1T-PdSe2 (space group P-3m1), at 3 GPa by DFT-PBEsol (remark: doubtful) → mean Fermi velocity 5.542 10⁵ m/s